Simulation summary

hexagonal Re [P6_3/mmc], freestanding 0.72-nm-thick (10-10)-oriented thin film, 6 atomic layers, both faces Re-terminated and cut 0.80 Å above the next layer, 300 K, current along [0001] | PBEsol + non-self-consistent spin-orbit coupling on rescaled r2SCAN geometries (remark: not checked against measurements) | ballistic conductance per width (Fermi level shifted by -0.2 eV) 10.8 G₀/nm | ballistic conductance per width (Fermi level shifted by -0.1 eV) 10.2 G₀/nm | ballistic conductance per width (Fermi level shifted by +0.1 eV) 7.81 G₀/nm | ballistic conductance per width (Fermi level shifted by +0.2 eV) 7.43 G₀/nm